Calculations on the Ru(112̄1) GB in a 2× supercell with S_Ru at the expanded site with PET-MAD (a learned potential) yield a segregation energy per defect of -1.07 eV, a boundary energy of 0.276 J/m² and an excess volume of 0.331 Å.

With DFT (r2SCAN), we obtain for the S-doped Mo Σ9(221) grain boundary (interstitial site 3) a segregation energy per defect of -2.72 eV, a boundary energy of 0.812 J/m², an excess volume of 0.647 Å and a specific resistance of 1.098 fΩ m².